{"formula": "hexagonal SiSn", "sg": "P63mc", "case": "+2% isotropic strain within the (0001) plane", "xc": "PET-OMAD-S (machine-learned potential)", "energy relative to the unstrained structure [meV/atom]": 7.858, "average in-plane normal stress (+ tensile, − compressive) [GPa]": 2.308}
{"formula": "trigonal PtNiCu2Al6", "sg": "P3m1", "case": "+1% biaxial strain in (0001), no Poisson relaxation", "xc": "EAM (force field)", "energy relative to the unstrained structure [meV/atom]": 1.894, "average in-plane normal stress (+ tensile, − compressive) [GPa]": 1.844}
{"formula": "monoclinic SnSb2O6", "sg": "C2/c", "case": "-1.6% isotropic strain within the (001) plane", "xc": "SOGGA11", "energy relative to the unstrained structure [meV/atom]": 5.161, "average in-plane normal stress (+ tensile, − compressive) [GPa]": -3.379}
{"formula": "orthorhombic AuIn2", "sg": "Pnma", "case": "+1% isotropic strain within the (010) plane", "xc": "PET-MAD-S 1.6 (machine-learned potential)", "energy relative to the unstrained structure [meV/atom]": 0.976, "average in-plane normal stress (+ tensile, − compressive) [GPa]": 0.682}
{"formula": "21H-silicon carbide", "case": "-3% isotropic strain within the (0001) plane", "xc": "PBEsol", "energy relative to the unstrained structure [meV/atom]": 36.97, "average in-plane normal stress (+ tensile, − compressive) [GPa]": -20.19}
{"formula": "In4Te2SeS", "sg": "R3m", "case": "+1.5% biaxial strain in the (0001) plane", "xc": "r2SCAN+D3(BJ)", "energy relative to the unstrained structure [meV/atom]": 3.088, "average in-plane normal stress (+ tensile, − compressive) [GPa]": 1.016}
{"formula": "rhombohedral Ba2TlNbO6", "sg": "R-3", "case": "+1.6% axial strain along [0001] at fixed cross-section", "xc": "MACE-MPA-0 (machine-learned potential)", "energy relative to the unstrained structure [meV/atom]": 2.145, "uniaxial stress (tension positive) [GPa]": 2.709}
{"formula": "A15 niobium-germanium", "case": "-1% isotropic strain within the (111) plane", "xc": "PET-MAD-S 1.6 (machine-learned potential)", "energy relative to the unstrained structure [meV/atom]": 2.452, "average in-plane normal stress (+ tensile, − compressive) [GPa]": -2.293}